a free-standing (110) film of 6 cation layers cut from rutile (P42/mnm) SnO2, 2×1 cell, bare, doped with 2 N for O and 1 O vacancy per 43 Å² cell, dopants in the middle layers by r2SCAN on r2SCAN+rVV10 geometries (remark: not checked against measurements) -> energy of solution of nitrogen from NH3, releasing H2O 3.006 eV per N, magnitude of the doping-induced change in the vacuum-level step 0.03 eV